{"compound": "free-standing wurtzite (P6_3mc) GaN(10-10) slab with 6 cation layers", "system": "1 Sc (on Ga) per 33 Å² 2×1 cell, clean faces, dopants at the film centre", "method": "r2SCAN on r2SCAN+rVV10 geometries", "remark": "not checked against measurements", "solution energy (taking up rock-salt ScN and giving off wurtzite GaN) [eV per Sc]": 1.017, "absolute change in vacuum-level offset upon doping [eV]": 0.08}
{"compound": "freestanding (100)-oriented Hf0.5Zr0.5O2 thin film 6 cation layers thick, cut from the ferroelectric orthorhombic Pca2_1 phase", "system": "polar c axis, alternate Hf and Zr layers, 1 × 2 in-plane cell, bare surfaces, 2 Sc-for-Hf substitution and 1 O vacancy per 51 Å² cell, dopants in the next-to-outermost cation plane at the face that had the lower vacuum level before doping", "method": "r2SCAN+rVV10", "remark": "not checked against measurements; the doped film is only metastable", "solution energy of Sc taking up bixbyite Sc2O3 and giving off monoclinic HfO2 [eV per Sc]": 0.511, "doping-induced change in the work function difference between faces (initially higher vacuum-level face minus initially lower) [eV]": 0.21}
{"compound": "free-standing (110)-cut membrane of rutile-structured TiO2 (P42/mnm) comprising 6 cationic layers", "system": "2×1 cell, bare, 2 Sc on Ti sites and 1 O vacancy per 38 Å² cell, dopants in the outermost cation layer", "method": "PBEsol on r2SCAN+rVV10 geometries", "remark": "not checked against measurements", "solution energy (taking up bixbyite Sc2O3 and giving off rutile TiO2) [eV per Sc]": 0.728, "change in vacuum-level offset upon doping (face nearer the dopants minus far face) [eV]": -0.63}
{"compound": "unsupported 6-cation-layer ZrO2 (001) slab cleaved from the monoclinic P21/c phase", "system": "2×1 lateral cell (54 Å²), no adsorbates, 2 substitutional Sc at Zr sites and 1 V_O, dopants in the subsurface cation layer", "method": "PBEsol on r2SCAN+rVV10 geometries", "remark": "not checked against measurements; includes a move of the O vacancy to the surface", "solution energy of Sc taking up bixbyite Sc2O3 and giving off monoclinic ZrO2 [eV per Sc]": 0.344, "change in vacuum-level offset upon doping (face nearer the dopants minus far face) [eV]": -1.25}